{"compound": "elementary step SiH₃N(CH₃)₂* → N(CH₃)₂* + SiH₃* over the Si termination of hexagonal MoSi₂(101̄1)", "method": "RPBE//rev-vdW-DF2", "energy of the transition state relative to the gas-phase reactant [eV]": 0.81}
{"compound": "Cl⁺ fragment ion production via e⁻ + TiFCl → TiF + Cl⁺ + 2e⁻ in the gas phase", "method": "PBE0-D3(BJ)//ωB97X-D3(BJ)", "remark": "not checked against measurements", "thermochemical threshold energy at 0 K [eV]": 17.86}
{"compound": "W(110), with half a layer of O in threefold hollows (2×1)", "system": "band of the antisymmetric W-O stretch of O bonded to three W (the higher in wavenumber of 2 such; 8 modes per cell), 1.1 nm² cell", "method": "rev-vdW-DF2", "remark": "not checked against measurements", "infrared intensity (per cell, field normal to the surface) [km/mol]": 0.9}
{"compound": "MoCl₄(ads) → MoCl₃(ads) + Cl(ads) on Mo(110) at a H precoverage of 5.3 nm⁻²", "system": "1.12 nm² cell", "method": "harmonic transition-state theory on optB88-vdW//rev-vdW-DF2", "remark": "the same calculation in rev-vdW-DF2 missed its lab check on clean surfaces' barriers; it may split as it lands; the barrier may be too low, as DFT didn't follow the whole path; may be too fast, as any rise to the separated fragments isn't counted", "log10 of the forward rate constant in s⁻¹ (200 °C)": 9.3, "log10 of the forward rate constant in s⁻¹ (300 °C)": 9.8, "log10 of the forward rate constant in s⁻¹ (400 °C)": 10.2}
{"compound": "wurtzite Zn0.67Mg0.33O with Sn on 2.08% of the cation sites and compensating vacancies on 2.08% of the cation sites", "system": "stress-free, one quasi-random Zn30Mg16SnO48 cell, lowest unconstrained path found for polarization reversal in 48 formula units", "method": "DFT-PBEsol", "remark": "not checked against measurements", "switching barrier [meV per formula unit]": 27.7}
{"compound": "SrTiO₃ (perovskite, 4 f.u. cell, 1 Ba in place of Sr)", "system": "(110) film at 0% biaxial strain, space group Pm, pseudocubic axes a ≤ b", "method": "r²SCAN+rVV10", "remark": "not checked against measurements; for one orientation of the dopants; the cell is polar, so this may be a frozen ferroelectric's response; omits the quantum motion that keeps real SrTiO3 non-polar; includes local shifts around the defects", "ionic polarization from formal charges [μC/cm²]": 14.4}
{"compound": "wurtzite ZnO", "system": "H-vacancy pair (Hᵢ–V_Zn), charge 0, spin 1/2, about C1 symmetry, nucleus: Zn with 4 O at 1.94 to 2.00 Å, 2.0 Å from the atom with the most spin, the higher in isotropic coupling's size of 2 such", "method": "PBEsol on HSE06 geometries", "quadrupole coupling eQVzz/h of ⁶⁷Zn [MHz]": 11.2, "net spin on the atom (in its Voronoi cell) [electrons]": 0.014}
{"compound": "HfO₂ with the monoclinic P21/c structure and 6.25% cationic substitution by Si", "system": "clamped to the polar phase's (111) plane at -1% biaxial strain, in its own lowest orientation, one quasi-random Hf30Si2O64 cell", "method": "DFT-r2SCAN", "remark": "not checked against measurements; the monoclinic phase is strongly distorted", "shortest edge of the pseudocubic cell [Å]": 5.017, "middle edge of the pseudocubic cell [Å]": 5.152, "longest edge of the pseudocubic cell [Å]": 5.384}
{"compound": "t-ZrO₂:Zn (P42/nmc) with 3.12% Zn on the cation sublattice and 1.56% charge-compensating V_O on the O sublattice", "system": "clamped to the polar phase's (111) plane at -2% biaxial strain, in its own lowest orientation, one quasi-random Zr31ZnO63 cell", "method": "DFT (LDA)", "remark": "the same calculation in r2SCAN+rVV10 missed its lab check", "mean static permittivity (at fixed strain)": 38.1, "static permittivity normal to the film (at fixed strain, with its fourfold axis at about 55° to the film's normal)": 47.5, "lowest principal static permittivity (at fixed strain)": 21.1, "middle principal static permittivity (at fixed strain)": 35.7, "highest principal static permittivity (at fixed strain)": 57.3}
{"compound": "Cu2O(100) with 5.6 bridging OH per nm² (a model of copper's native oxide)", "system": "HfCl4 adsorbed on a full inhibitor layer of aniline (bound by aniline + OH* → C6H6N* + H2O; 4.2 per nm²), 1.43 nm² cell, gas at 10 Pa", "method": "transition-state theory on r²SCAN+rVV10", "remark": "not checked against measurements; the adsorbed precursor has a lower state, perhaps behind a barrier; with estimated vibrations", "log10 of the equilibrium fractional coverage by the intact molecule, ignoring reactions (250 °C)": -8.6}
{"compound": "monolayer SnS2 on a polar monolayer of α-In2Se3-type Ga2Se3", "system": "1×1 on 1×1 cells, the polar layer strained to fit, as the polar layer's dipole switches from away from SnS2 to toward it", "method": "rev-vdW-DF2 with spin-orbit coupling", "remark": "not checked against measurements; rough, as the gap is nearly or fully closed", "change in the conduction band offset (SnS2's edge minus the polar layer's) [eV]": -0.550, "change in the mean electrostatic potential at SnS2's atoms relative to the polar layer's [V]": 0.521}
{"compound": "AlMe3 adsorbed on Ge(100)-(2×1), with one SH and one H on each dimer, and every SH on the same side of the row", "system": "coverage 0.78 per nm², intact", "method": "r²SCAN+rVV10", "remark": "not checked against measurements; at best metastable, as a reacted form is lower in r2SCAN+rVV10", "adsorption energy (against half a free Al2Me6 molecule) [eV]": -0.23}
{"compound": "an isolated pair of neutral Ni and W atoms", "system": "lowest electronic state found", "method": "scalar-relativistic r²SCAN", "energy of the next electron configuration found above the lowest (1.1 Å apart) [eV]": 0.44, "energy of the next electron configuration found above the lowest (1.2 Å apart) [eV]": 0.22, "energy of the next electron configuration found above the lowest (1.3 Å apart) [eV]": 0.03, "energy of the next electron configuration found above the lowest (1.4 Å apart) [eV]": 0.13, "energy of the next electron configuration found above the lowest (1.5 Å apart) [eV]": 0.27, "energy of the next electron configuration found above the lowest (1.6 Å apart) [eV]": 0.36}
{"compound": "single gas-phase pair of neutral Cd and W atoms", "system": "lowest electronic state found, relative to the separate atoms", "method": "scalar-relativistic CCSD(T)", "remark": "not checked against measurements", "interaction energy (0.45 Å apart) [eV]": 5476.2, "interaction energy (0.9 Å apart) [eV]": 424.0, "interaction energy (1 Å apart) [eV]": 263.1}
{"compound": "AlEt3 adsorbed on bare TiN(100)", "system": "coverage 0.86 per nm², intact", "method": "r²SCAN+rVV10", "deformation energy of the surface [eV]": 0.23, "deformation energy of the adsorbate [eV]": 0.92, "interaction energy of the deformed adsorbate and surface [eV]": -3.46, "nonlocal dispersion term of the adsorption energy [eV]": -0.71}
{"compound": "bare Si(100), with buckled dimers (p(2×2))", "system": "Cl atom (bonded to Si of the surface) of the adsorbed product of the step MoO2Cl2 → MoO2Cl* + Cl*, coverage 0.85 per nm²", "method": "PBEsol ΔSCF on r²SCAN+rVV10 geometries", "remark": "not checked against measurements; the product may have lower forms; less sure, as electrons probably drifted into a level that the hole pulls down", "core-level Cl 2p3/2 binding-energy shift (relative to Cl bonded to Mo in gaseous MoO2Cl2) [eV]": -2.58}
{"compound": "AlN(0001) with NH₃ adsorbed on a quarter of the first-layer Al atoms and NH₂ on all the others", "system": "F atom (in C5HF6O2, which has no bond to the surface; bonded to C; one of 6 alike) of reacted hexafluoroacetylacetone (enol) (split into C5HF6O2 (with no bond to the surface) and H (on N)), coverage 1.00 per nm²", "method": "r²SCAN ΔSCF on r²SCAN+rVV10 geometries", "remark": "not checked against measurements; the slab has an unscreened polarization field; other products may be lower", "core-level F 1s binding-energy shift (relative to F bonded to C in gaseous Hhfac, 1.34 Å from its heavy neighbour) [eV]": -2.66, "initial-state part of the F 1s shift (relative to F bonded to C in gaseous Hhfac, 1.34 Å from its heavy neighbour) [eV]": -1.79, "final-state (screening) part of the F 1s shift (relative to F bonded to C in gaseous Hhfac, 1.34 Å from its heavy neighbour) [eV]": -0.87}
{"compound": "gas-phase reaction InCl2(OCH2CF3) → InCl2 + OCH2CF3", "method": "r²SCAN-D4//PBE0-D3(BJ)", "remark": "not checked against measurements", "bond dissociation enthalpy at 298 K [kJ/mol]": 282.5}
{"compound": "non-crystalline SiO₂ with 4.1 surface OH groups per square nanometer", "system": "reaction [C5H7O2]* + MoF6 → F* + [C5H7O2]MoF5* at a full inhibitor layer of acetylacetone (enol) (bound by Hacac → C5H7O2* + H*; 0.7 per nm²), 1.45 nm² cell", "method": "HSE06-D3(BJ)//r²SCAN+rVV10", "remark": "not checked against measurements; a product has no bond to the surface, and might desorb; one patch of a glass that a learned potential made; other bonds change too; the slab has a lower form", "reaction energy (from the separated reactants to the adsorbed products) [eV]": -0.97}
{"compound": "CH₃CH(CH₂)OH on the (0001) surface of ruthenium", "method": "rev-vdW-DF2", "shortest bond from adsorbate C to surface Ru [Å]": 2.18, "shortest bond from adsorbate H to surface Ru [Å]": 1.97, "shortest bond from adsorbate O to surface Ru [Å]": 2.20, "C-H bond length within the adsorbate [Å]": 1.16, "C-C bond length within the adsorbate [Å]": 1.52, "C-O bond length within the adsorbate [Å]": 1.47}
{"compound": "ZrAu₃", "space_group": "Pmmn", "system": "(100) top surface, current along [001], single crystal with fully diffuse surfaces, with the a axis shorter than b", "method": "r²SCAN + a Boltzmann size-effect model", "remark": "not checked against measurements; its bulk resistivity comes from a calculation that missed its lab check", "thin-film resistivity at 295 K (5 nm thick) [μΩ cm]": 58.5, "thin-film resistivity at 295 K (10 nm thick) [μΩ cm]": 50.4, "thin-film resistivity at 295 K (20 nm thick) [μΩ cm]": 46.3}
{"compound": "wurtzite AlN containing 16.7 at.% boron relative to total cations", "system": "(0001) film at +1% biaxial strain, one quasi-random Al40B8N48 cell, uniform polarization reversal through the layered hexagonal structure", "method": "r²SCAN+rVV10", "remark": "this method missed its lab check; real films switch at far lower fields", "intrinsic coercive field from the path's steepest slope (forward) [MV/cm]": 35.0, "intrinsic coercive field from the path's steepest slope (backward) [MV/cm]": 34.5}
{"compound": "gaseous MoOF3⁻", "system": "triplet, anion of: trifluorooxomolybdenum", "method": "ωB97M-V//ωB97X-D3(BJ)", "remark": "the singlet is spin-contaminated, so the true gap is probably about twice this", "electronic energy of the singlet relative to the triplet [eV]": 0.32}
{"compound": "m-HfO₂", "system": "H-C pair (Hᵢ–C_O), charge 0, spin 1/2, on the O site with 3 Hf at a mean 2.08 Å, about C1 symmetry, nucleus: Hf with 6 O at 2.08 to 2.21 Å, 1 C at 2.18 Å and 1 H at 2.24 Å, 2.18 Å from the atom with the most spin", "method": "PBEsol on HSE06 geometries", "remark": "this charge is never the stable one", "net spin on the atom (in its Voronoi cell) [electrons]": 0.016}
{"compound": "amorphous InGaZnO4 (cooled at 3 K/ps)", "system": "O atom (bonded to 1 In, 1 Ga and 1 Zn; 3.84 Å from the defect) at interstitial H (charge -1; as a hydroxyl; nearest metals Ga at 2.4 Å, Zn at 2.5 Å, Zn at 2.6 Å, In at 2.7 Å and In at 2.8 Å)", "method": "DFT-r2SCAN", "remark": "not checked against measurements; a learned potential made the glass; metals trap two of the electrons, and in HSE06 such forms are almost never as stable as charge +1; includes a lasting rearrangement of the glass; without the cell's charged background, about 0.2 eV higher per unit of positive charge; with the core hole its sign may differ", "initial-state O 1s binding-energy shift (relative to its element's mean in the defect-free film) [eV]": -0.33, "initial-state O 1s binding-energy shift (relative to the same atom without the defect) [eV]": -0.10}
{"compound": "single gas-phase pair of neutral Co and Y atoms", "system": "lowest electronic state found, spin-unrestricted", "method": "scalar-relativistic r²SCAN", "expectation value of S² (0.6 Å apart)": 2.02, "expectation value of S² (0.7 Å apart)": 0.00, "expectation value of S² (0.8 Å apart)": 0.00, "expectation value of S² (0.9 Å apart)": 0.00, "expectation value of S² (1 Å apart)": 0.00, "expectation value of S² (1.1 Å apart)": 0.00}
{"compound": "single gas-phase pair of neutral Br and Pd atoms", "system": "lowest electronic state found, head-on collision, by centre-of-mass energy", "method": "scalar-relativistic LDA", "remark": "not checked against measurements", "distance of closest approach (at 1000 eV) [Å]": 0.648, "distance of closest approach (at 3000 eV) [Å]": 0.464}
{"compound": "atomic H on NH-precovered Ir(111) (3.9 NH/nm²)", "system": "1.03 nm² cell", "method": "rev-vdW-DF2", "remark": "this method missed its lab check on clean surfaces; the layer has a lower arrangement that the search missed; the search may have missed a lower arrangement of the layer", "formation energy (against H2(g)) [eV]": -0.42, "change in adsorption energy from the clean surface (positive if weaker) [eV]": 0.08}
{"compound": "Nb(CH₃)Cl₂* → Nb(CH₃)Cl* + Cl* on the Si-terminated NbSi₂(101̄2) surface", "method": "RPBE//rev-vdW-DF2", "remark": "the surface itself rearranges", "activation barrier from the adsorbed reactant [eV]": 0.46}
{"compound": "gas-phase ion-pair formation e⁻ + PCl2(OtBu) → PCl2⁻ + OtBu⁺ (rearranged) + e⁻", "method": "PBE0-D3(BJ)//ωB97X-D3(BJ)", "remark": "not checked against measurements", "thermochemical threshold energy at 0 K [eV]": 7.92}
{"compound": "freestanding (001)-oriented tetragonal ZrO₂ (P42/nmc) thin film with a thickness of 6 cation layers", "system": "indexed on a 3.6 × 3.6 × 5.2 Å cell, with 2 NH3 taken up on each face per 26 Å² cell", "method": "LDA on r²SCAN+rVV10 geometries", "remark": "not checked against measurements; it may have no barrier to the lower form; sensitive to the arrangement of H; only metastable", "magnitude of the difference between its faces' vacuum levels [eV]": 0.00}
{"compound": "4H-SiC", "space_group": "P63mc", "system": "interstitial Mg, 4H polytype, charge +2, no free-carrier scattering, averaged over directions", "method": "PBEsol (partly with r²SCAN force constants) + T-matrix and Boltzmann transport", "remark": "the same calculation in r2SCAN missed its lab check on dopants that give free carriers; the defect's scattering is probably a little low; from a small supercell, whose images affect the defect strongly", "threshold defect concentration (lowering the lattice thermal conductivity at 300 K by 10%) [cm⁻³]": 1.1e+19, "threshold defect concentration (lowering the lattice thermal conductivity at 300 K by 50%) [cm⁻³]": 2.1e+20}